DFT results

NiBaSe2O8 in R-3 by MS0 -> electron effective mass m* 0.55 m₀
In2TlCsICl3 in Cm by DFT-PBEsol -> electron effective mass m* 0.71 m₀
MgSnS3 in C2/c by DFT-PBEsol -> electron effective mass m* 0.21 m₀
rhombohedral BN, strained +1.5% in shear between [1-100] and [11-20] by AK13 -> electron effective mass m* 0.64 m₀
TaLi3O4 in Pmn21 by DFT (LDA) -> electron effective mass m* 0.70 m₀
Li2CN2 in I4/mmm, +1% isotropic strain within the (001) plane by DFT-PBEsol -> electron effective mass m* 0.76 m₀
α-Al4SiC4, at a pressure of 1.5 GPa by DFT-r2SCAN -> electron effective mass m* 0.33 m₀
Cs2N3I in P4/mbm by DFT-PBEsol -> electron effective mass m* 0.62 m₀
ordered In0.5Al0.5Sb in P3m1 by DFT-PBEsol -> electron effective mass m* 0.04 m₀
TiZrGe2O8 in I-4, +1.2% isotropic strain within the (001) plane by optB88-vdW (remark: doubtful) -> electron effective mass m* 7.23 m₀
MnZnGa4O8 in F-43m, +2% biaxial strain in the (111) plane by DFT-PBEsol -> electron effective mass m* 0.20 m₀
C7H3IN4 in P21, at 3 GPa by HISS -> electron effective mass m* 2.88 m₀
Al2K2Se3S in Pm by DFT-r2SCAN -> electron effective mass m* 0.33 m₀
C5H4N2O3S2 in P-1, at a pressure of 1 GPa by r2SCAN+D3(BJ) -> electron effective mass m* 2.13 m₀
NbLiCl6 in R-3 by DFT-PBEsol -> electron effective mass m* 1.50 m₀
NaCaScF6 in P3 by MVS (remark: doubtful) -> electron effective mass m* 5.48 m₀